bare TiN(100), band of the antisymmetric C-H stretch of CH3 bonded to Si (4 modes per cell) at the reacting site after the step SiMe3Cl → SiMe3* + Cl*, 1.2 nm² cell
functional: r2SCAN+rVV10
remark: such values missed their lab check in r2SCAN+rVV10; the product may have lower forms
harmonic wave number of the lowest-energy mode in the band: 3063 1/cm
harmonic vibrational frequency of the band's highest mode: 3100 1/cm

formation of Ru(N(CH₃)₂)Cl(CO)₃ and SiH₃Cl from RuCl₂(CO)₃ and SiH₃N(CH₃)₂ by gas-phase ligand exchange
functional: r2SCAN-D4//ωB97X-D3(BJ)
remark: not checked against measurements
ΔrH(298 K): -14.9 kJ/mol

rutile tin dioxide [No. 136], Hg on the Sn site, charge +1, spin 1/2, about C2h symmetry, nucleus: O with 2 Sn at 2.03 to 2.04 Å and 1 Hg at 2.21 Å, with the most spin, mean of 2 alike
functional: HSE06
p-projected spin magnetization within the atom's PAW sphere: 0.264 electrons

hfac adsorbed on Al/Cu-terminated θ-CuAl2(101), hfac: hexafluoroacetylacetonate
functional: rev-vdW-DF2
remark: the surface itself rearranges
net Bader charge of the adsorbate: -2.64 e
adsorbate-induced work function change, one adsorbate per 1.88 nm²: 0.18 eV
highest harmonic vibrational frequency of the adsorbate: 3034 1/cm